First-principles data

When a Sr-on-Sc antisite defect (Sr_Sc) in calcium ferrite-type SrSc2O4 (4c position, (x, y, z) = (0.07, 0.25, 0.39)) is calculated with r2SCAN with HSE06 band edges (remark: further charges may be stable), the luminescence band width at 300 K for capture of an electron by the defect with charge 0 is 0.60 eV.
When Co_i diffusion in ordered Hf0.5Zr0.5O2 (ordered ferroelectric, q = +3) is calculated with RPA+ on HSE06's orbitals (remark: At the highest saddle the closed shell isn't the lowest electronic state; If the spin changes on the way, to 2 unpaired electrons, the barrier in r2SCAN in the smaller cell could be as low as 3.18 eV; If the spin changes on the way, to 4 unpaired electrons, the barrier in r2SCAN could be as low as 2.86 eV; If the spin changes on the way, to 4 unpaired electrons, the barrier in HSE06 could be as low as 2.88 eV; this method missed its lab check), the diffusion barrier along [1 0 0] is 3.68 eV.
When a Ba vacancy (V_Ba) in BaMg2Sb2 (space group P-3m1) is calculated with HSE06 hybrid DFT, the charge-state transition level (0/1−) referenced to the VBM is 0.03 eV, the charge-state transition level (0/1−) under the CBM is 1.33 eV, the charge-state transition level (1−/2−) referenced to the VBM is 0.12 eV and the charge-state transition level (1−/2−) under the CBM is 1.24 eV.
When an interstitial H atom (H_i) in brownmillerite-type Ca2Al2O5 is calculated with DD-RSH-CAM, the charge-state transition level (1+/1−) referenced to the VBM is 4.36 eV and the charge-state transition level (1+/1−) under the CBM is 2.78 eV.
When the Se–vacancy pair moving on the P sublattice in InP (space group F-43m) (zinc-blende, q = +2) is calculated with r2SCAN meta-GGA (remark: The guest and the vacancy have formal charges of one sign, so they may repel, and be kept together only by the definition), the Em (3D) is 2.35 eV and the highest transition state energy for dopant hopping is 2.26 eV.
When Al on Si's site next to Mg on Si's site in α-quartz SiO2 (space group P3221) is calculated with r2SCAN meta-GGA, the binding energy Eb (Al_Si′ + Mg_Si′ ⇌ (Al_Si-Mg_Si)′′, energy cost of separating the pair) is -0.61 eV.
We ran r2SCAN meta-GGA on a (201) slab of W3B2 (space group P4/mbm) (B termination above W) and found that its outward displacement of the outermost B atoms relative to the slab centre is -0.10 Å.
We ran r2SCAN meta-GGA on the (100) surface of Ba2V2Te2O11 (space group P21/m) (ending in 2 O over 2 Ba) and found that its outward displacement of the outermost O atoms relative to the slab centre is -0.06 Å.
We ran r2SCAN meta-GGA on a (0001) slab of TmCuSi (space group P63/mmc) (half a plane of Tm termination above CuSi) and found that its surface energy σ is 1.77 J m-2.
We ran r2SCAN meta-GGA on a (110) slab of Ba2ZnF6 (space group Cmce) (F termination above Ba) and found that its surface energy σ is 0.59 J m-2.
We ran r2SCAN with HSE06 band edges on the Ga self-interstitial (Ga_i) in Ga2S3 (space group Imm2) and found that its charge-state transition level (3+/1+) referenced to the VBM is 1.08 eV, its charge-state transition level (3+/1+) under the CBM is 1.50 eV, its charge-state transition level (1+/1−) referenced to the VBM is 1.95 eV, its charge-state transition level (1+/1−) under the CBM is 0.64 eV, its charge-state transition level (1−/3−) referenced to the VBM is 2.43 eV and its charge-state transition level (1−/3−) under the CBM is 0.15 eV.
We ran r2SCAN meta-GGA on a (101) slab of Ca2ZnN2 (space group I4/mmm) (Ca termination above N) and found that its outward displacement of the outermost Ca atoms relative to the slab centre is -0.20 Å.
When Mg2HgZnSe4 (space group I-42m) is calculated with r2SCAN+rVV10, the closest Zn–Se contact distance is 2.45 Å, the closest Mg–Se contact distance is 2.56 Å and the closest Hg–Se contact distance is 2.67 Å.
When a (110) slab of Ag2InBS4 (space group I-4) (AgBS2 termination above S, from the bulk band edges) is calculated with r2SCAN meta-GGA, the IP is 5.99 eV.
We ran r2SCAN+rVV10 on Cu2NbSe4 (space group P-42m) and found that its spontaneous magnetization is 0.046 T and its spin polarization ratio at the Fermi level is -21 %.
We ran r2SCAN meta-GGA on a (10-10) slab of Nd3CuSnS7 (space group P63) (half a plane of Cu termination above S) and found that its surface energy σ is 0.68 J m-2.